Calculated properties

## tetragonal Hf1 O4 Si1 (P4/nbm)
r²SCAN results
static permittivity: 15.2
measured: Hf1 O4 Si1 (amorphous): static permittivity 11